With DFT-LDA, we obtain for In5Ga3Se6S2 [#156] (remark: doubtful: it includes the strain energy of another functional's geometry) a ΔE_f of -0.53 eV/atom.
With DFT (r2SCAN), we obtain for Sn2Si4C5Ge [#8] a ΔE_f of 0.23 eV/atom.
Calculations on Hf2Zr2N3 [#160] with PET-OMat-S (machine-learned potential) yield a ΔE_f of -1.57 eV/atom.
With optB86b-vdW, we obtain for ordered Sn0.5Si0.5O2 [#4] (remark: doubtful: it includes the strain energy of another functional's geometry) a ΔE_f of -2.15 eV/atom.
With DFT (PBE), we obtain for ordered Ga0.2Sc0.8N [#160] a ΔE_f of -1.36 eV/atom.
Calculations on KScZr2O6 [#25] with SCAN yield a ΔE_f of -3.38 eV/atom.
With DFT-LDA, we obtain for CdSn3O4 [P4mm] (remark: doubtful: it includes the strain energy of another functional's geometry) a ΔE_f of -1.32 eV/atom.
With DFT (PBEsol), we obtain for ordered CdS0.5Se0.5 [#8] a ΔE_f of -0.58 eV/atom.
With PBE+U, we obtain for K2Cr8O17 [#12] a ΔE_f of -1.98 eV/atom.
With PET-MAD-S 1.6 (machine-learned potential), we obtain for ordered CdSe0.4Te0.6 [#166] a ΔE_f of -0.50 eV/atom.
With SevenNet-l3i5 (machine-learned potential), we obtain for ordered AlP0.625As0.375 [#6] a ΔE_f of -0.58 eV/atom.
With DFT (PBEsol), we obtain for rock-salt GaAs [Fm-3m] a ΔE_f of -0.06 eV/atom. Experimentally, GaAs (F-43m) has a formation enthalpy of -17 kcal/mol, or -0.369 eV/atom (298 K).
With DFT (PBE), we obtain for PbSiO3 (lead metasilicate) [#155] a ΔE_f of -1.60 eV/atom. As measured, PbSiO3 (P2/c) has a formation enthalpy of -274.97 kcal/mol (298 K, crystalline).
Calculations on K3NiVO4 [#63] with PBE+U yield a ΔE_f of -1.65 eV/atom.
With vdW-DF-cx, we obtain for Au2BiInO4 [P-3m1] (remark: doubtful: it includes the strain energy of another functional's geometry) a ΔE_f of -0.88 eV/atom.
With DFT (PBE), we obtain for TiVSi2 [#65] a ΔE_f of -0.41 eV/atom.
With MACE-MPA-0 (machine-learned potential), we obtain for BaSrZr2O6 [Fm-3m] a ΔE_f of -3.36 eV/atom.
Calculations on MoRuN2 [Pnnm] with DFT (r2SCAN) (remark: doubtful: it includes the strain energy of another functional's geometry) yield a ΔE_f of -0.01 eV/atom.
Calculations on Sr2ZrTiO6 [#38] (input geometry with Cm symmetry) with MACE-MPA-0 (machine-learned potential) yield a ΔE_f of -3.31 eV/atom.
With PBE+U, we obtain for Sr2MnSi2O8 [#100] a ΔE_f of -2.97 eV/atom.
With DFT-LDA, we obtain for TiSiC2 [P-4m2] a ΔE_f of -0.01 eV/atom.
Calculations on Li2Pd3TeO8 [#166] with DFT (PBE) yield a ΔE_f of -0.86 eV/atom.
Calculations on TiFeCoPt [#99] with WC (remark: doubtful: it includes the strain energy of another functional's geometry) yield a ΔE_f of -0.34 eV/atom.
With DFT (PBE), we obtain for zircon-type scandium phosphate (remark: doubtful: it includes the strain energy of another functional's geometry) a ΔE_f of -2.82 eV/atom.